Calculated properties

substrate-free Hf0.5Zr0.5O2 film 8 cation layers thick, cut parallel to the (001) plane of the monoclinic P21/c crystal, Hf and Zr on alternating planes, each surface covered with 2 H2O per 27 Å² cell by LDA on r²SCAN+rVV10 geometries (remark: not checked against measurements) → energy relative to the bulk monoclinic (P21/c) phase and free H2O at 0 K -82.6 meV per cation, energy of the crystal that it was cut from relative to the bulk monoclinic (P21/c) phase 0.3 meV per cation